Calculations on a Sc atom occupying a Sr lattice site in Sr3Al3Ge2SbO14 (space group P321) (site fraction 1/6) with HSE06 (remark: doubtful: it includes the strain energy of another functional's geometry) yield a substitution energy of 1.78 eV.
Calculations on Cd substituting for Ta in Ta2Si (space group I4/mcm) (1 in 16) with HSE06 yield a substitution energy of 2.66 eV.
Calculations on Tl substituting for Ga in La2Au4GaGe3 (space group P-4m2) (1 in 4) with r2SCAN yield a substitution energy of 1.01 eV.
Calculations on a Li atom occupying a Hg lattice site in CdHgTe2 (space group P3121) (site fraction 1/9) with r2SCAN yield a substitution energy of -0.67 eV.
With MACE-MPA-0 (machine-learned potential), we obtain for a Si atom occupying an As lattice site (site 1 of 2) in In4P3As (space group P3m1) (site fraction 1/6) a substitution energy of 1.26 eV.
With PET-MAD-S 1.6 (machine-learned potential), we obtain for a P atom occupying a S lattice site in AgCuS (space group Cmcm) (site fraction 1/8) a substitution energy of 0.88 eV.
Calculations on Cu substituting for Mn in Cs2MnSnTe4 (space group P-1) (1 in 4) with PBEsol yield a substitution energy of 0.50 eV.
Calculations on Li substituting for Ag (next to 8 Ag and 4 Au) in Au2Ag3 (space group I4/mmm) (1 in 15) with HSE06 yield a substitution energy of -0.74 eV.
Calculations on Ge substituting for Ga in AuZn4Ga (space group P4/mmm) (1 in 4) with WC (remark: doubtful) yield a substitution energy of 0.43 eV.
Calculations on Se substituting for N (site 2 of 3) in Hf3Zr4N7 (space group R3) (1 in 14) with r²SCAN-L (remark: doubtful: it includes the strain energy of another functional's geometry) yield a substitution energy of 4.44 eV.
With PET-OMAD-S (machine-learned potential), we obtain for a S atom occupying a Se lattice site (site 5 of 7) in Y4ScSe7 (space group Cm) (site fraction 1/21) a substitution energy of -0.38 eV.
Calculations on a Na atom occupying a Ba lattice site (site 2 of 2) in 6H-BaFeO3 (site fraction 1/6) with N12 (remark: doubtful: it includes the strain energy of another functional's geometry) yield a substitution energy of 4.19 eV.
With r2SCAN, we obtain for Pb substituting for Ca in CaAl2O4 (space group P21/m) (1 in 4) a substitution energy of 5.13 eV.
With N12, we obtain for a Fe atom occupying a Pt lattice site (next to 8 Nb and 4 Pt) in Nb2Pt3 (space group C2/m) (site fraction 1/21) (remark: doubtful: it includes the strain energy of another functional's geometry) a substitution energy of 1.52 eV.
Calculations on Si substituting for As (site 2 of 5) in InAl5As5Sb (space group Pm) (1 in 20) with r²SCAN+rVV10 yield a substitution energy of 1.94 eV.
Calculations on Na substituting for Zr (9-fold site) in Zr3Ga5 (space group Cmcm) (1 in 12) with HSE06 yield a substitution energy of 2.55 eV.
With PET-OMat-S+D3(BJ) (machine-learned potential), we obtain for a Br atom occupying a Te lattice site in WMo3Se6Te2 (space group Pmm2) (site fraction 1/4) a substitution energy of -0.11 eV.
With r2SCAN, we obtain for a Ga atom occupying an In lattice site (site 5 of 6) in In6Al2P5Sb3 (space group Pm) (site fraction 1/12) a substitution energy of 0.19 eV.
With PBEsol, we obtain for Cu substituting for Hf in HfSiO4 (space group I41/amd) (1 in 8) a substitution energy of 13.36 eV.
With WC, we obtain for a Ti atom occupying a Ga lattice site (site 2 of 4) in CdGa4P4S (space group Cm) (site fraction 1/12) (remark: doubtful: it includes the strain energy of another functional's geometry) a substitution energy of 0.43 eV.
Calculations on an Ag atom occupying an Ir lattice site (site 1 of 3) in Ta3Ir5 (space group Cmmm) (site fraction 1/20) with PBEsol yield a substitution energy of 1.84 eV.
With rVV10, we obtain for Bi substituting for Sn (site 2 of 2) in ZrTiSn2Se8 (space group P3m1) (1 in 6) a substitution energy of 0.74 eV.
With r2SCAN, we obtain for Pd substituting for Sn in stannite Cu2CdSnS4 (space group I-42m) (1 in 4) a substitution energy of 1.79 eV.
Calculations on a P atom occupying a C lattice site in Nb4AuSiC2 (space group P-6m2) (site fraction 1/8) with vdW-DF2 (remark: doubtful: it includes the strain energy of another functional's geometry) yield a substitution energy of 1.03 eV.